Calculated properties

Ba$_{2}$HgAsBi (Cmc2$_{1}$), (110) facet, 9.2 Å slab by HISS → E$_{vac}$ − E$_{VBM}$ 2.85 eV
BaAs3 (P21/c), (010) surface, 7.8 Å film by HSEsol → E$_{vac}$ − E$_{VBM}$ 4.04 eV
MoLu$_{2}$O$_{6}$ (I-42m), (101) facet, 7.7 Å slab by DFT (PBEsol) → E$_{vac}$ − E$_{VBM}$ 6.51 eV
TaS$_{2}$H (R3m), atomically thin sheet, N = 2 layers by rev-vdW-DF2 → E$_{vac}$ − E$_{VBM}$ 6.45 eV
In3P2As (Pmn21), (100) surface, 6.3 Å film by DFT-LDA → E$_{vac}$ − E$_{VBM}$ 5.28 eV
ordered Mg$_{0.5}$Zn$_{0.5}$S (Pnma), (100) facet, 9.4 Å slab by DFT (r2SCAN) → E$_{vac}$ − E$_{VBM}$ 5.89 eV
PdCs$_{2}$TeO$_{6}$ (P-3m1), (11-20) facet, 6.4 Å slab by DFT (PBEsol) → E$_{vac}$ − E$_{VBM}$ 5.72 eV
K3Na2I5 (Immm), (010) surface, 3.4 Å film by DFT (PBEsol) → E$_{vac}$ − E$_{VBM}$ 5.72 eV